crystal & symmetry & case & method & remark & result \\
\hline
Sc4RhPd2Ga & R-3m & - & r²SCAN+SOC & doubtful: it includes the strain energy of another functional's geometry & formation energy per atom -0.90 eV per atom \\
LaHBr2 & P63/mmc & sheet, 1 layer & HSEsol & - & CBM depth below vacuum 2.81 eV \\